Within HISS+SOC, YHfZr2 (P4/mmm) (remark: without LO-TO splitting) is found to have a highest-frequency Γ mode without LO–TO splitting of 151 cm^-1.
Within TM, intermetallic MgRu2Al3 (P4/mmm) is found to have a theoretical energy band gap of 0.00 eV.
Within DFT-PBEsol, intermetallic Ta2CrMn3 (R-3m) is found to have a bulk modulus B of 249 GPa.
intermetallic Ta4Pt3 (P6/mmm) was studied in DFT-PBEsol, where its C33 equals 518.7 GPa, its C44 equals 105.6 GPa, its Voigt-Reuss-Hill Poisson ratio ν_VRH equals 0.259, its isotropic aggregate VP equals 5.025 km s⁻¹, its transverse wave speed cT in a polycrystalline solid equals 2.867 km s⁻¹ and its θD from elastic constants equals 372.5 K.
AlAs2In5P4 (P3m1) ((0001) biaxial strain, ε = +2.4%) was studied in DFT-HSE06 (remark: without LO-TO splitting), where its highest-frequency Γ mode without LO–TO splitting equals 424 cm^-1.
intermetallic AuCu2In (P4/mmm) was studied in DFT-HSE06 (remark: doubtful), where its Fermi-surface average of vF equals 13.43 10⁵ m/s.
the magnesium vanadium nitride MgVN2 (R-3m) was studied in DFT-r2SCAN, where its mean density of states in a window of roughly ±0.2 eV centred on EF equals 0.604 states/eV per atom, its Fermi-surface average of vF equals 2.895 10⁵ m/s, its isotropically averaged Drude plasma energy equals 4.430 eV, its basal-plane Drude plasma energy ħω_p equals 5.228 eV, its Drude plasma frequency for light polarized along c equals 2.051 eV and its direction-averaged resistivity scaling figure of merit (ρ0λ) equals 8.609 10⁻¹⁶ Ω m².
Ag2O7P2 (C2/m) was studied in DFT-PBEsol (remark: doubtful: the result may have an error that comes from the set-up or the analysis; without LO-TO splitting), where its highest-frequency Γ mode without LO–TO splitting equals 1087 cm^-1.
BeAg2TiSe4 (I-42m) was studied in DFT-r2SCAN (remark: without LO-TO splitting), where its highest-frequency Γ mode without LO–TO splitting equals 417 cm^-1.
intermetallic MgAg3 (Pmmm) was studied in DFT-r2SCAN, where its resistivity ρ at 300 K equals 3.6 μΩ·cm.
O4SiTi (I-4) ((001) biaxial strain, ε = +3%) was studied in DFT-PBEsol, where its strain energy Es equals 9.642 meV/atom and its average in-plane stress (tensile positive) equals 2.585 GPa.
the beryllium zinc telluride BeZnTe2 (P-4m2) was studied in RPA@r²SCAN, where its mixing energy relative to ZnTe and BeTe in the F-43m structure equals 22.03 meV/atom.